formula & symmetry & case & functional & remark & result & lab value \\
\hline
rock-salt LiCl & Fm-3m, no. 225 & - & PBE0@PBE & - & calculated band gap 8.62 eV & band gap = 9.4 eV (rock salt, mostly low-temperature values) \\
wurtzite ZnS & P63mc & (10-10) surface, 13.1 Å film & DFT (r2SCAN) & - & electron affinity 3.42 eV & ZnS (cubic, F-43m): electron affinity = 3.9 eV (298 K) \\
WVS4 & P-6m2 & Cr substituting for W, 1 in 4 & PBE+D3(BJ) & - & density of states within about 0.4 eV of the Fermi level 0.305 states/eV per atom; spin polarisation near the Fermi level -17.82 %; net spin moment of the cell 2.952 μB; largest spin moment on one atom 0.689 μB & - \\
PbSnS$_2$ & P2$_1$/m, no. 11 & - & rev-vdW-DF2 & - & mean spacing of the layers 5.844 Å & - \\
PbSnSeTe(11-20) surface & R3m, no. 160 & 8.8 Å slab & DFT-PBE & - & electron affinity 3.77 eV & - \\
Ru(311) surface & Fm-3m, no. 225 & 13.5 Å slab & DFT-PBE & doubtful: it includes the strain energy of another functional's geometry & surface energy 2.91 J/m2 & - \\
Ni$_2$GeSi & Pmn2$_1$, no. 31 & - & MACE-MPA-0 (machine-learned potential) & - & bulk modulus 148 GPa & - \\
Sb2Se2Te & R3m & sheet, 2 layers & HSE06@PBE & - & calculated band gap 0.56 eV & - \\
TaWMo2S8 & Pmm2 & - & r2SCAN+rVV10 & - & lattice constant a 3.216 Å; lattice constant b 12.29 Å; lattice constant c 5.573 Å & - \\
Hf$_2$TiN$_3$(110) surface & I4/mmm, no. 139 & 4.5 Å slab & DFT-PBE & - & density of states within about 0.2 eV of the Fermi level 0.499 states/eV per atom & - \\
Li$_4$Cl$_3$Br(11-20) surface & R-3m, no. 166 & 9.3 Å slab & DFT-PBEsol & - & ionization energy 6.02 eV & - \\
δ-HfN & - & W incorporated on the Hf sublattice, 25% W doping & DFT-PBEsol & - & density of states within about 0.4 eV of the Fermi level 0.388 states/eV per atom & - \\
Al$_6$As$_3$SbP$_2$ & Cm, no. 8 & - & MACE-MPA-0+D3(BJ) (machine-learned potential) & - & energy of formation -0.41 eV/atom & - \\
YHo$_3$N$_4$ & Pm-3m, no. 221 & - & DFT-PBE & doubtful: it includes the strain energy of another functional's geometry & energy of mixing from HoN and YN in the Fm-3m structure 6.751 meV/atom & - \\
GeSn$_3$Si$_2$N$_8$ & Pm, no. 6 & - & DFT-PBEsol & - & mean electron mass 0.24 m_e & - \\
Ga$_3$As$_2$Sb(010) surface & Imm2, no. 44 & 12.6 Å slab & DFT-PBE & - & mean distance to the nearest neighbour 2.526 Å; distance between the film's outermost nuclei 10.97 Å; shortest distance between two atoms 2.497 Å & - \\
Pt$_2$GeSi(100) surface & Pmn2$_1$, no. 31 & 3.7 Å slab & DFT-PBE & - & density of states within about 0.2 eV of the Fermi level 0.500 states/eV per atom & - \\
In$_4$Al$_3$GaS$_2$Se$_6$ & P3m1, no. 156 & - & PBE+D3(BJ) & - & energy of formation -0.58 eV/atom & - \\
BiSbS$_3$ & Cm, no. 8 & - & vdW-DF-cx & - & calculated band gap 0.56 eV & - \\
SiO$_2$(100) surface & I4$_1$/amd, no. 141 & 5.3 Å slab & DFT-PBEsol & - & ionization energy 6.85 eV & SiO2 (amorphous): ionisation energy = 9.4 eV \\
Zr10Al3Sb3 & P-62m & Ge substituting for Al, 1 in 6 & DFT-PBE & - & substitution energy -0.90 eV & - \\
Ga$_4$TeSe$_2$S & P3m1, no. 156 & Sb incorporated on the Se sublattice (site 1 of 2), 1 out of 8 & PBE+D3(BJ) & doubtful & calculated widest gap near the Fermi level 0.326 eV & - \\
HfTi$_3$Si$_8$ & C222, no. 21 & Ge incorporated on the Si sublattice (next to 5 Si and 5 Ti), 1 out of 24 & DFT (r2SCAN) & - & density of states within about 0.4 eV of the Fermi level 0.340 states/eV per atom & - \\
MgHgZnS3 & P3m1 & (11-20) surface, 6.0 Å film & HSE06@PBE & - & ionization energy 6.62 eV & - \\
Na$_3$Cl$_2$I & P-3m1, no. 164 & - & DFT-PBE & - & static permittivity 7.5 & - \\
CoNiGeSi(010) surface & Pmc2$_1$, no. 26 & 11.6 Å slab & DFT (r2SCAN) & - & work function 4.37 eV & - \\
ZrSnSe$_4$ & P-3m1, no. 164 & Bi incorporated on the Sn sublattice, 1 out of 4 & r2SCAN+D3(BJ) & - & lattice constant a 3.832 Å; lattice constant c 12.43 Å; mean distance from the doped site to its 6 nearest neighbours 2.827 Å; change in volume per atom 1.657 % & - \\
Ga3Te2Se & Cm & - & PBE+D3(BJ) & - & mean electron mass 0.21 m_e & - \\
Co$_2$AlPb$_2$ & P-3m1, no. 164 & - & SevenNet-l3i5 (machine-learned potential) & - & energy of formation 0.02 eV/atom & - \\
Zn4SeS3 & P-43m & - & Stillinger-Weber (force field) & - & volume 20.8 Å³/atom & - \\
Ag$_2$CuAl$_2$ & Immm, no. 71 & - & AM05 & - & density of states within about 0.2 eV of the Fermi level 0.286 states/eV per atom & - \\
Lu2Sc2As3P & I4/mmm & - & DFT-PBE & - & volume 21.5 Å³/atom & - \\